We ran TASK on MnFe3N4 (I-42m) and found that its electronic density of states near the Fermi level (within about 0.4 eV) is 0.711 states/eV per atom.
We ran DFT-r2SCAN on TaNb2WCo8 (P3m1) and found that its electronic density of states near the Fermi level (within about 0.4 eV) is 1.405 states/eV per atom.
We ran DFT-PBEsol on Cl substituting for Te (site 1 of 2) in Sc8SiAs3Te4 (R-3m) (1 in 8) and found that its electronic density of states near the Fermi level (within about 0.4 eV) is 0.422 states/eV per atom.
When MnNiZn4Cd2 (P4/mmm) is calculated with DFT-r2SCAN, the electronic density of states near the Fermi level (within about 0.4 eV) is 0.342 states/eV per atom, the spin polarisation of the electronic states near the Fermi level is -13.63 % and the max. atomic spin moment ms is 3.698 μB.
When Ge at the Sb position in Ti2SbS (R3m) (1/16 substitution) is calculated with DFT-r2SCAN, the electronic density of states near the Fermi level (within about 0.4 eV) is 0.651 states/eV per atom.
When O substituting for S in 1T-TaS2 (P-3m1) (5.56% O) is calculated with SCAN+rVV10 (remark: doubtful: the cells may differ in a second way, such as a distortion that only some of them made, so their differences needn't come from the stated change), the electronic density of states near the Fermi level (within about 0.4 eV) is 0.358 states/eV per atom.
We ran rev-vdW-DF2 on Cu substituting for Au (next to 8 Au and 4 Mo) in MoNiAu2 (P4mm) (1 in 16) (remark: doubtful: the cells may differ in a second way, such as a distortion that only some of them made, so their differences needn't come from the stated change) and found that its electronic density of states near the Fermi level (within about 0.4 eV) is 0.647 states/eV per atom.
We ran r2SCAN+SOC on Pb at the Nb position in Mg4ZrNb3N8 (R-3m) (1/6 substitution) and found that its electronic density of states near the Fermi level (within about 0.4 eV) is 0.273 states/eV per atom.